compound  case  method  remark  log10 of the net rate per site in s⁻¹ at 150 °C, ignoring competing reactions  log10 of the net rate per site in s⁻¹ at 250 °C, ignoring competing reactions  log10 of the net rate per site in s⁻¹ at 350 °C, ignoring competing reactions
bare molybdenum(110)  reaction Mo(CO)6 → Mo(CO)5* + CO* at a full inhibitor layer of (dimethylamino)trimethylsilane (bound by SiMe3(NMe2) → SiC5H14N* + ½ H2; 2.0 per nm²), less one molecule per cell,, 1.54 nm² cell, gas at 10 Pa  transition-state theory on r²SCAN+rVV10  not checked against measurements; from a constrained structure, not a true saddle; the product can fall back, so it assumes a further step that takes 1 s; with estimated vibrations  4.0  3.8  3.5
bare copper(111)  reaction Ru(EtCp)2 → C14H17Ru* + H* (by C-H scission; Ru(EtCp)2 = bis(ethylcyclopentadienyl)ruthenium) at a full inhibitor layer of butylphosphonic acid (bound by BuPO3H2 → PC4H10O3* + ½ H2; 5.4 per nm²), 1.48 nm² cell, gas at 10 Pa  transition-state theory on rev-vdW-DF2//r²SCAN+rVV10  not checked against measurements; a surface atom is drawn up, over an unknown barrier; from a constrained structure, not a true saddle; the final products' energy is unknown; with estimated vibrations  -33.1  -26.9  -22.6